We ran DFT (r2SCAN) on a two-dimensional (2D) nanosheet of MnNiCl4 and found that its maximum spin magnetic moment on a single atom is 4.399 μ_B.